DFT results

r2SCAN predicts that Cd16PdTe16 in R3m has a formation energy ΔEcp relative to the most competing phases of 31 meV/atom. r2SCAN+rVV10 gives orthorhombic GeSe in Pmmn, orthorhombic an E_form of -0.19 eV atom⁻¹. In the lab, GeSe (Pnma) shows a formation enthalpy of -50.3 kJ/mol, or -0.261 eV/atom (298.15 K, fluorine combustion calorimetry). r2SCAN predicts that monoclinic K₂NaO₆Sn₂Tl in Cm, monoclinic has a mass density of 5.95 g/cc, a formation energy ΔEcp relative to the most competing phases of 38 meV/atom and an E_coh of 4.05 eV atom⁻¹. r2SCAN gives hexagonal Ga₂GeO₅ in P6/m, hexagonal a mass density of 4.38 g/cc, a formation energy ΔEcp relative to the most competing phases of 78 meV/atom and an E_coh of 4.88 eV atom⁻¹. Experimentally, Ga2GeO5 (Pnnm) has a density of 4.98 g/cm³.